First-principles data

Na2CrMoO4 (space group P2/m, No. 10), Sb_Mo defect, 1 of 4 replaced by r2SCAN (remark: doubtful: two programs disagree under PBEsol) → mean density of states in a window of roughly ±0.4 eV centred on E_F 0.010 states/eV per atom, net spin magnetisation per cell 15 μ_B
Cu8Si (space group I4/mmm, No. 139) by SOGGA (remark: doubtful: it includes the strain energy of another functional's geometry) → heat of formation -0.08 eV per atom